Simulation summary

compound, space group, system, method, result, expt.
FeCo2Pb3, Pmma, -, r2SCAN, density 10.90 g/cm³; energy above competing phases 416 meV/atom; cohesive energy 3.42 eV/atom; states at Fermi level 0.56 per eV per atom, -
CaCuSi2, Cmcm, -, r2SCAN, density 3.80 g/cm³; energy above competing phases 39 meV/atom; cohesive energy 4.25 eV/atom; states at Fermi level 0.26 per eV per atom, -
CaNiBN, P4/nmm, -, r2SCAN, density 4.40 g/cm³; energy above competing phases -59 meV/atom; cohesive energy 5.41 eV/atom; states at Fermi level 0.12 per eV per atom, "density = 4.309 g/cm³ (tetragonal, from X-ray cell)"
InNb6Te3Se5, P-6, -, r2SCAN+rVV10, density 7.45 g/cm³; energy above competing phases 7 meV/atom; cohesive energy 5.09 eV/atom; states at Fermi level 0.29 per eV per atom, -
Ta3GaC, Cmcm, -, revTPSS, density 14.41 g/cm³; states at Fermi level 0.40 per eV per atom, -
LaPd2In2, P2_1/m, -, r2SCAN, density 8.93 g/cm³; energy above competing phases 40 meV/atom; cohesive energy 4.14 eV/atom; states at Fermi level 0.51 per eV per atom, -
HgCdTeS, R3m, -, r2SCAN+rVV10, density 6.60 g/cm³; energy above competing phases 85 meV/atom; cohesive energy 2.30 eV/atom, -
LiMnO(AsO4), P-1, -, r2SCAN+U+rVV10, density 4.41 g/cm³; energy above competing phases 40 meV/atom, -
Na2Sn3O7, Pnma, -, r2SCAN, density 5.59 g/cm³; energy above competing phases 43 meV/atom; cohesive energy 4.51 eV/atom, -
Sc2OsSn, Fm-3m, -, r2SCAN+rVV10, density 8.87 g/cm³; cohesive energy 5.60 eV/atom; states at Fermi level 0.309 per eV per atom, -
Li2SmAu3, P6_3/mmc, -, r2SCAN, density 11.14 g/cm³; energy above competing phases 16 meV/atom; states at Fermi level 0.53 per eV per atom, -
TbCdSn2, P4/mmm, -, r2SCAN, density 8.54 g/cm³; energy above competing phases 22 meV/atom; states at Fermi level 0.43 per eV per atom, -
ScF (scandium monofluoride), Fm-3m, spin-unpolarized, r2SCAN, density 3.92 g/cm³; cohesive energy 4.37 eV/atom; states at Fermi level 1.488 per eV per atom, -
Ba7In3O2, Cmmm, -, r2SCAN, density 5.52 g/cm³; energy above competing phases 8 meV/atom; cohesive energy 3.52 eV/atom; states at Fermi level 0.54 per eV per atom, -
Sc3Sb2Se, P-3m1, -, r2SCAN+rVV10, density 5.40 g/cm³; energy above competing phases 22 meV/atom; cohesive energy 4.85 eV/atom; states at Fermi level 0.32 per eV per atom, -
La4As3, I-43d, -, r2SCAN, density 6.60 g/cm³; energy above competing phases 40 meV/atom; cohesive energy 5.01 eV/atom; states at Fermi level 1.10 per eV per atom, -
AgGeSiP3, Cm, -, r2SCAN, density 4.15 g/cm³; energy above competing phases 23 meV/atom; states at Fermi level 0.04 per eV per atom, -
Hf2MoO6, P2_1/c, -, r2SCAN+rVV10, density 8.48 g/cm³; energy above competing phases 47 meV/atom; cohesive energy 7.30 eV/atom; states at Fermi level 0.07 per eV per atom, -
Sc2TiPt3, Immm, -, r2SCAN+rVV10, density 11.52 g/cm³; energy above competing phases -7 meV/atom; cohesive energy 6.49 eV/atom; states at Fermi level 0.44 per eV per atom, -
Zr4TaN4, I4/m, -, r2SCAN, density 8.58 g/cm³; energy above competing phases 73 meV/atom; cohesive energy 7.21 eV/atom; states at Fermi level 0.28 per eV per atom, -
Co2GaGe2, P-3m1, -, PBEsol, density 8.28 g/cm³; energy above competing phases 13 meV/atom; states at Fermi level 0.31 per eV per atom, -
K4CaF6, R-3c, -, r2SCAN, density 2.62 g/cm³; energy above competing phases 29 meV/atom; cohesive energy 4.24 eV/atom, -
Ag3AsS4 (silver thioarsenate), Pmn2_1, -, r2SCAN, density 4.84 g/cm³; energy above competing phases -2 meV/atom; cohesive energy 3.06 eV/atom, -
HfWO4, Cmmm, -, r2SCAN, density 9.80 g/cm³; energy above competing phases 193 meV/atom; cohesive energy 7.05 eV/atom; states at Fermi level 0.25 per eV per atom, -
Cu2GaTe3, Imm2, -, r2SCAN+rVV10, density 6.16 g/cm³; energy above competing phases -2 meV/atom; cohesive energy 3.37 eV/atom; states at Fermi level 0.42 per eV per atom, -
Ca16PN8F7, P-1, -, HSE06, density 2.94 g/cm³; energy above competing phases 122 meV/atom, -
Lu8Y7FeO16(O2)8, Cm, -, r2SCAN, density 7.29 g/cm³; energy above competing phases 46 meV/atom; cohesive energy 6.39 eV/atom, -
In2Sn3S7, P2_1/m, -, r2SCAN, density 4.83 g/cm³; energy above competing phases 41 meV/atom; cohesive energy 3.50 eV/atom, -
Zr3Ti2Si3, P6_3/mcm, -, r2SCAN, density 5.37 g/cm³; energy above competing phases -4 meV/atom; cohesive energy 5.95 eV/atom; states at Fermi level 0.40 per eV per atom, -
La3InTe6, P2_12_12, -, r2SCAN, density 6.34 g/cm³; energy above competing phases 10 meV/atom; cohesive energy 4.30 eV/atom, -
MgCo6Ge6, P6/mmm, -, r2SCAN, density 8.13 g/cm³; energy above competing phases 50 meV/atom; cohesive energy 4.18 eV/atom; states at Fermi level 0.33 per eV per atom, -
Y3O4Br, Cmcm, -, r2SCAN, density 4.93 g/cm³; energy above competing phases 0 meV/atom; cohesive energy 6.76 eV/atom, -